DFT results

Task: estimate the PBEsol result for a free-standing (111) slab, 0.2 nm thick, of Ni (Fm-3m, No. 225) (1 atomic layer, 300 K, current along [10-1]) (remark: not checked against measurements).
Answer: ballistic conductance per width (Fermi level shifted by -0.2 eV) 7.91 G₀/nm, ballistic conductance per width (Fermi level shifted by -0.1 eV) 7.27 G₀/nm, ballistic conductance per width (Fermi level shifted by +0.1 eV) 6.91 G₀/nm and ballistic conductance per width (Fermi level shifted by +0.2 eV) 6.26 G₀/nm

Task: estimate the r2SCAN result for a free-standing 2.98 nm thick (001) film of TiSi2 (Fddd) (with a the shortest axis and c the longest, 14 atomic layers, with 5.1 N atoms/nm² adsorbed in an ordered layer on the top face, 300 K, current along [100]) (remark: not checked against measurements; magnetic here, unlike the bulk, perhaps spuriously; functionals differ widely on its moments).
Answer: ballistic conductance per width (Fermi level shifted by -0.2 eV) 23.8 G₀/nm, ballistic conductance per width (Fermi level shifted by -0.1 eV) 21.7 G₀/nm, ballistic conductance per width (Fermi level shifted by +0.1 eV) 19.4 G₀/nm and ballistic conductance per width (Fermi level shifted by +0.2 eV) 19.3 G₀/nm

Task: estimate the RPBE on rescaled r²SCAN geometries result for a free-standing (111) slab, 1.78 nm thick, of OsSi (Pm-3m, No. 221) (21 atomic layers, both faces Si-terminated, 300 K, current along [1-21]) (remark: not checked against measurements).
Answer: ballistic conductance per width 11.0 G₀/nm, ballistic conductance per cross-sectional area 0.475 ×10¹⁵ S/m², ratio to the bulk's ballistic conductance per area 0.974 and ratio to the bulk's conductivity (at the same constant relaxation time) 0.653

Q: What does PBEsol on rescaled r²SCAN geometries give for a free-standing 2.95 nm thick (001) film of NbAs (I41md) (20 atomic layers, unlike faces with the top one Nb-terminated, with 8.3 F atoms/nm² adsorbed in an ordered layer on the top face, 300 K, current along the more conductive in-plane <100> axis) (remark: not checked against measurements)?
A: The ballistic conductance per width is 9.32 G₀/nm, the ballistic conductance per cross-sectional area is 0.247 ×10¹⁵ S/m², the ratio to the bulk's ballistic conductance per area is 4.55, the ratio to the bulk's conductivity (at the same constant relaxation time) is 3.50 and the ratio to the clean film's ballistic conductance (along the same crystal direction) is 1.03.

Q: What does r2SCAN give for a free-standing (100) slab, 0.72 nm thick, of Nb₃Al (Pm-3n, No. 223) (5 atomic layers, both faces Al/Nb-terminated, 300 K, current along the more conductive in-plane <100> axis) (remark: not checked against measurements; magnetic here, unlike the bulk, perhaps spuriously; functionals differ widely on its moments)?
A: The ballistic conductance per width is 5.71 G₀/nm, the ballistic conductance per cross-sectional area is 0.619 ×10¹⁵ S/m², the ratio to the bulk's ballistic conductance per area is 0.642, the ratio to the bulk's conductivity (at the same constant relaxation time) is 0.817 and the share of the ballistic conductance in the majority spin channel is 43 %.

Task: estimate the r2SCAN result for a free-standing (110) slab, 1.17 nm thick, of Nb (Im-3m, No. 229) (5 atomic layers, with 6.4 O atoms/nm² adsorbed in an ordered layer on the top face, 300 K, current along [1-1-1]) (remark: not checked against measurements).
Answer: ballistic conductance per width (Fermi level shifted by -0.2 eV) 16.1 G₀/nm, ballistic conductance per width (Fermi level shifted by -0.1 eV) 16.2 G₀/nm, ballistic conductance per width (Fermi level shifted by +0.1 eV) 15.2 G₀/nm and ballistic conductance per width (Fermi level shifted by +0.2 eV) 15.2 G₀/nm

Q: What does r2SCAN give for a free-standing 1.17 nm thick (111) film of HfN (Fm-3m) (9 atomic layers, both faces Hf-terminated, 300 K, current along [10-1]) (remark: not checked against measurements; magnetic here, unlike the bulk, perhaps spuriously; functionals differ widely on its moments)?
A: The ballistic conductance per width is 8.57 G₀/nm, the ballistic conductance per cross-sectional area is 0.567 ×10¹⁵ S/m², the ratio to the bulk's ballistic conductance per area is 0.491, the ratio to the bulk's conductivity (at the same constant relaxation time) is 0.181 and the share of the ballistic conductance in the majority spin channel is 46 %.

Q: What does PBEsol on rescaled r²SCAN geometries give for a free-standing (0001) slab, 0.98 nm thick, of Ta₂N (P-3m1, No. 164) (6 atomic layers, both faces Ta-terminated and cut 1.26 Å above the next N layer, 300 K, current along [1-100]) (remark: not checked against measurements)?
A: The ballistic conductance per width (Fermi level shifted by -0.2 eV) is 11.3 G₀/nm, the ballistic conductance per width (Fermi level shifted by -0.1 eV) is 10.3 G₀/nm, the ballistic conductance per width (Fermi level shifted by +0.1 eV) is 8.20 G₀/nm and the ballistic conductance per width (Fermi level shifted by +0.2 eV) is 8.28 G₀/nm.

Q: What does PBEsol on rescaled r²SCAN geometries give for a free-standing 1.18 nm thick (100) film of ScAl (Pm-3m) (7 atomic layers, both faces Al-terminated, 300 K, current along [011]) (remark: not checked against measurements)?
A: The ballistic conductance per width (Fermi level shifted by -0.2 eV) is 7.49 G₀/nm, the ballistic conductance per width (Fermi level shifted by -0.1 eV) is 6.59 G₀/nm, the ballistic conductance per width (Fermi level shifted by +0.1 eV) is 5.95 G₀/nm and the ballistic conductance per width (Fermi level shifted by +0.2 eV) is 5.44 G₀/nm.

Task: estimate the r2SCAN result for a free-standing (110) slab, 0.63 nm thick, of TaC (Fm-3m, No. 225) (4 atomic layers, 300 K, current along [001]) (remark: not checked against measurements).
Answer: ballistic conductance per width 5.27 G₀/nm, ballistic conductance per cross-sectional area 0.647 ×10¹⁵ S/m², ratio to the bulk's ballistic conductance per area 0.687 and ratio to the bulk's conductivity (at the same constant relaxation time) 0.345

Task: estimate the r2SCAN result for a free-standing (111) slab, 1.16 nm thick, of TiAl (P4/mmm, No. 123) (indices of the four-atom cell, 5 atomic layers, 300 K, current along [1-10]) (remark: not checked against measurements; magnetic here, unlike the bulk, perhaps spuriously).
Answer: ballistic conductance per width 6.27 G₀/nm, ballistic conductance per cross-sectional area 0.420 ×10¹⁵ S/m², ratio to the bulk's ballistic conductance per area 0.500, ratio to the bulk's conductivity (at the same constant relaxation time) 0.410 and share of the ballistic conductance in the majority spin channel 40 %

Q: What does r2SCAN give for a free-standing 3.16 nm thick (010) film of HfSi2 (Cmcm) (21 atomic layers, both faces Si-terminated and cut 2.10 Å above the next Hf layer, 300 K, current along [100]) (remark: not checked against measurements)?
A: The ballistic conductance per width (Fermi level shifted by -0.2 eV) is 15.6 G₀/nm, the ballistic conductance per width (Fermi level shifted by -0.1 eV) is 15.2 G₀/nm, the ballistic conductance per width (Fermi level shifted by +0.1 eV) is 14.6 G₀/nm and the ballistic conductance per width (Fermi level shifted by +0.2 eV) is 16.7 G₀/nm.